{"compound": "one Sc atom on a free-standing pristine MoSe₂ monolayer with the trigonal prismatic 1H structure", "method": "rev-vdW-DF2 on r²SCAN+rVV10 geometries", "remark": "the same calculation in r2SCAN+rVV10 missed its lab check; a lower state that displaces an atom of the sheet isn't counted", "binding energy (at its deepest site, against the free atom, positive if bound) [eV]": 1.89}
{"compound": "clean Cu(111)", "system": "inhibitor layer of 1,2,4-triazole (bound by triazole → C2H2N3* + ½ H2), slab cell with a surface area of 1.48 nm²", "method": "RPBE//r²SCAN+rVV10", "remark": "r2SCAN+rVV10 missed its lab check on layers' densities and losses", "saturation coverage (until sites run out or further molecules gain over 0.5 eV less than the first) [molecules per nm²]": 4.7}
{"compound": "Al₂O₃ film on a cation-terminated (001) In₀.₅Ga₀.₅As substrate", "system": "O atom (bonded to 4 Al at 1.76 to 2.28 Å; 6.3 Å into the amorphous Al2O3 from the interface) in a stack", "method": "HSE06 ΔSCF", "remark": "atoms' shifts narrowly missed their lab check; one small model of the interface; the alloy is an ordered stand-in", "core-level O 1s binding-energy shift (relative to the mean line inside the amorphous Al2O3) [eV]": -0.40}
{"compound": "Ru3Ta surface alloy on Ru(0001), confined to the top layer", "method": "r²SCAN+rVV10", "remark": "the added element's arrangement is assumed", "d-band centre of top-layer Ru relative to the Fermi level [eV]": -1.41, "d-band centre of top-layer Ta relative to the Fermi level [eV]": 0.66}